DFT results

Task: estimate the PBEsol ΔSCF on r²SCAN+rVV10 geometries result for a surface Ta atom (bonded to 3 N, and to Cl of the adsorbate; level with the adsorbate-free surface's top heavy atom; one of 6 alike) beside reacted MoCl5 (split into Cl2Mo (on Ta) and 3 × Cl (on Ta)) on bare θ-TaN(0001), ending in Ta (coverage = 1.12/nm2) (remark: its lab check passed, but had no case like this; the surface is metastable, as it has a lower form; other products may be lower).
Answer: ΔEB(Ta 4f7/2) relative to the substrate line -0.44 eV